First-principles data

ωB97M-V/SMD//B3LYP-D4 with no outer waters predicts that [Cd(H3SiO4)2(H2O)4](aq) (octahedral, singlet, ligand bound by 2 O, protonated at O ×6; ligand, in any protonation state: silicate) has a minimum WBI(Cd–O, ligand) of 0.13, a max WBI(Cd–O) to the ligand of 0.17, a lowest Cd–OH2 Wiberg bond index of 0.06 and a max Wiberg BO for Cd–aqua bonds of 0.10.